DFT results

r²SCAN run on Si: silicon with 2 B, 1 F and 1 H added, and 1 Si removed, in charge state −1, structure 87a6b8 finished: energy difference ΔE with respect to the starting configuration = -1.76 eV